Calculated properties

Ta2NbMoP4 (Pm) / DFT-r2SCAN / density of states within about 0.2 eV of the Fermi level 0.300 states/eV per atom
Cd2SeTe (R-3m), +2.4% uniaxial strain along [0001] / DFT-PBEsol / density of states within about 0.2 eV of the Fermi level 0.307 states/eV per atom / mean Fermi velocity 5.182 10⁵ m/s / energy relative to the unstrained cell 2.548 meV/atom / uniaxial stress, positive in tension 1.462 GPa